Simulation summary

Within r²SCAN, a (110)-oriented surface of tetragonal Ba₂TiGe₂O₈ (No. 100) (terminated by Ba over 2 O, from the bulk band edges) is found to have an ionization energy of 5.56 eV.